Calculated properties

[DFT (PBEsol)] CrB4 (space group Immm), +1.6% biaxial strain in the (001) plane: lowest zone-centre optic mode frequency (negative when imaginary) = 364.0 cm-1